KHg2InBr8 (#2) by r2SCAN+rVV10 -> E_hull 35 meV/atom, E_coh 2.32 eV/atom, ρ 5.11 g/cc, formation energy with SOC -0.906 eV/atom
ordered YMg0.5Zn0.5 (#123) by r²SCAN (remark: metallic, and in good metals electrons carry most of the heat) -> electronic thermal conductivity LσT at 300 K (Wiedemann–Franz) 10 W/(m K), Pugh's ductility index (B/G) 1.65, longitudinal sound velocity 4.60 km s⁻¹, transverse acoustic velocity 2.66 km s⁻¹, Debye velocity 2.96 km s⁻¹, Debye characteristic temperature 301 K, minimal lattice thermal conductivity (k_min) 0.65 W/(m K)
C14H32I4P2Se2 (#2) by r2SCAN+rVV10 -> V_zz at the P nucleus 3.66 ×10²¹ V/m², η of the EFG at P 0.56, V_zz at the Se nucleus -45.7 ×10²¹ V/m², η of the EFG at Se 0.70
VGaSn (#62) by r²SCAN -> largest sphere-integrated spin magnetic moment 1.65 μ_B